Calculated properties

## aqueous cleavage of the Si-C bond of Si(OH)3-C≡CH (a cluster model of a low-k film, as made or after a plasma) by HF, 3 further explicit waters, etchant at 1 mol/L, associative path
r2SCAN-D4/SMD//B3LYP-D4 results
remark: this method missed its lab check
Gibbs energy barrier at 25 °C (largest rise from the reactants or any minimum reached first): 75.2 kJ/mol
log10 of the Eyring rate per bond in s⁻¹ (25 °C, 1 mol/L of etchant): -0.4

## B-O cleavage by aqueous HF2⁻ etchant in a BF2-OSi(OH)3 cluster model of BSG (borosilicate glass), 3 further explicit waters, etchant at 1 mol/L, associative path
r2SCAN-D4/SMD//B3LYP-D4 results
remark: this method missed its lab check; rough, as its top isn't a saddle; a lower path may exist
Gibbs energy barrier at 25 °C (largest rise from the reactants or any minimum reached first): 112.9 kJ/mol
log10 of the Eyring rate per bond in s⁻¹ (25 °C, 1 mol/L of etchant): -7.0

## aqueous Sc(OH)2(H2O)-OSc(OH)2(H2O) + F⁻ reaction (Sc–O cleavage, Sc2O3 cluster model), 3 further explicit waters, etchant at 1 mol/L, a path on which the metal first binds the new group
ωB97M-V/C-PCM//B3LYP-D4 results
remark: this method missed its lab check; the metal has fewer neighbors than in many solids, so may react far more easily than its film; the metal may hold too few waters; ωB97M-V's barriers on metals are below measured ones; forms with a further bridge, which can be much lower, were left out
Gibbs energy barrier at 25 °C (largest rise from the reactants or any minimum reached first): 54.1 kJ/mol
log10 of the Eyring rate per bond in s⁻¹ (25 °C, 1 mol/L of etchant): 3.3

## aqueous cleavage of the B-O bond of [B(OH)F2-OSiH3]⁻ (a cluster model of borosilicate glass) by acid hydrolysis with H3O⁺, 3 further explicit waters, etchant at 1 mol/L, an alternative to the lowest path found, direct path with no adduct
r2SCAN-D4/SMD//B3LYP-D4 results
remark: this method missed its lab check
Gibbs energy barrier at 25 °C (largest rise from the reactants or any minimum reached first): 66.8 kJ/mol

## OH⁻-mediated Y–O bond cleavage in the Y(OH)2(H2O)-OSi(OH)3 cluster model of yttrium silicate in aqueous solution, 3 further explicit waters, etchant at 1 mol/L, hydrolysis
r2SCAN-D4/SMD//B3LYP-D4 results
remark: this method missed its lab check; the metal has fewer neighbors than in many solids, so may react far more easily than its film; the metal may hold too few waters; ωB97M-V's barriers on metals are below measured ones; forms with a further bridge, which can be much lower, were left out
Gibbs energy barrier at 25 °C (largest rise from the reactants or any minimum reached first): 27.6 kJ/mol
log10 of the Eyring rate per bond in s⁻¹ (25 °C, 1 mol/L of etchant): 8.0

## aqueous oxidation of the Si-H bond of Si(NH2)3-H (a cluster model of hydrogen-rich nitride or polysilazane) by H2O2, 3 further explicit waters, etchant at 1 mol/L, an alternative to the lowest path found, multistep oxidation
ωB97M-V/C-PCM//B3LYP-D4 results
remark: this method missed its lab check; the vibrations don't confirm a saddle; probably too high, as this functional overestimates saddles with a long O-O bond
Gibbs energy barrier at 25 °C (largest rise from the reactants or any minimum reached first): 83.8 kJ/mol

## the aqueous cleavage of the Ge-O bond of GeCl3-OGeH3 (a cluster model of GeO2) by HCl, 3 further explicit waters, etchant at 1 mol/L, its parts already together, associative path
PBE0-D3(BJ)/SMD//B3LYP-D4 results
remark: this method missed its lab check
Gibbs energy barrier at 25 °C (largest rise from the reactants or any minimum reached first): 59.1 kJ/mol
log10 of the Eyring rate per bond in s⁻¹ (25 °C, 1 mol/L of preassociated etchant): 2.4

## oxidation of the Ge-Si bond in the SiGe cluster model GeH(SiH3)(OH)-SiH3 by aqueous peracetic acid, 3 further explicit waters, etchant at 1 mol/L, an alternative to the lowest path found, one-step oxidation
ωB97M-V/C-PCM//B3LYP-D4 results
remark: this method missed its lab check; ωB97M-V's barriers for Ge and SiGe are far above those from measured etch rates
Gibbs energy barrier at 25 °C (largest rise from the reactants or any minimum reached first): 82.9 kJ/mol

## H3O⁺-promoted acid hydrolysis of the Si–N bond at the Si(NH2)2-NH unit of the silicon nitride model ring Si(NH2)2NH(SiH2NH) in water, 3 further explicit waters, etchant at 1 mol/L, a second alternative to the lowest path found, associative path
PBE0-D3(BJ)/SMD//B3LYP-D4 results
remark: this method missed its lab check; a structure keeps a stray imaginary mode; ωB97M-V's Si-N barriers are far below those from measured etch rates
Gibbs energy barrier at 25 °C (largest rise from the reactants or any minimum reached first): 20.8 kJ/mol

## neutral aqueous hydrolysis of Ge(OH)F2–OGe(OH)3 (a cluster mimicking GeO2) at the Ge–O bond, 3 further explicit waters, in pure water, associative path
ωB97M-V/SMD//B3LYP-D4 results
remark: this method missed its lab check
Gibbs energy barrier at 25 °C (largest rise from the reactants or any minimum reached first, even off the path): 22.1 kJ/mol
log10 of the Eyring rate per bond in s⁻¹ (25 °C, in pure water): 8.9

## B-O bond-breaking reaction in wet etching of borosilicate glass (modeled as a B(OH)2-OSi(OH)3 cluster) by aqueous H2SO4, 3 further explicit waters, etchant at 1 mol/L, its parts already together, associative path
LC-ωPBE-D3(BJ)/SMD//B3LYP-D4 results
remark: this method missed its lab check
Gibbs energy barrier at 25 °C (largest rise from the reactants or any minimum reached first): 61.9 kJ/mol
log10 of the Eyring rate per bond in s⁻¹ (25 °C, 1 mol/L of preassociated etchant): 2.0

## ethylenediamine-assisted hydrolysis of the Si–O bond in the low-k organosilicate cluster model Si(CH3)3–OSiH3 in aqueous solution, 3 further explicit waters, etchant at 1 mol/L, associative path
ωB97M-V/C-PCM//B3LYP-D4 results
remark: this method missed its lab check
Gibbs energy barrier at 25 °C (largest rise from the reactants or any minimum reached first): 91.8 kJ/mol
log10 of the Eyring rate per bond in s⁻¹ (25 °C, 1 mol/L of etchant): -3.3

## aqueous cleavage of the Si-O bond of SiH2(OSiH3)-OSiH3 (a cluster model of hydrogen silsesquioxane) by acid hydrolysis with H3O⁺, 3 further explicit waters, etchant at 1 mol/L, associative path
DLPNO-CCSD(T)/CBS//B3LYP-D4 plus ωB97M-V/SMD solvation results
remark: this method missed its lab check; probably too high, as the hydronium must stay beside the bond
Gibbs energy barrier at 25 °C (largest rise from the reactants or any minimum reached first): 89.0 kJ/mol
log10 of the Eyring rate per bond in s⁻¹ (25 °C, 1 mol/L of etchant): -2.8

## cleavage of the Si–O bond in Si(CH3)3-OSi(OH)3 (a model cluster for a silylated oxide or low-k dielectric) by aqueous HF2⁻, 3 further explicit waters, etchant at 1 mol/L, associative path
DLPNO-CCSD(T)/CBS//B3LYP-D4 plus ωB97M-V/SMD solvation results
remark: this method missed its lab check
Gibbs energy barrier at 25 °C (largest rise from the reactants or any minimum reached first): 93.0 kJ/mol
log10 of the Eyring rate per bond in s⁻¹ (25 °C, 1 mol/L of etchant): -3.5

## Si-O scission by HOAc (aqueous, SiO2 modeled as the cluster Si(OH)F2-OSiH3), 3 further explicit waters, etchant at 1 mol/L, associative path
ωB97M-V/C-PCM//B3LYP-D4 results
remark: this method missed its lab check
Gibbs energy barrier at 25 °C (largest rise from the reactants or any minimum reached first): 75.9 kJ/mol
log10 of the Eyring rate per bond in s⁻¹ (25 °C, 1 mol/L of etchant): -0.5

## aqueous Ge–N bond cleavage by H2O2 (O–O bond intact) in the Ge(OH)3-NH2 cluster model of an oxidized germanium nitride surface, 3 further explicit waters, etchant at 1 mol/L, an alternative to the lowest path found, associative path
r2SCAN-D4/SMD//B3LYP-D4 results
remark: this method missed its lab check
Gibbs energy barrier at 25 °C (largest rise from the reactants or any minimum reached first): 43.1 kJ/mol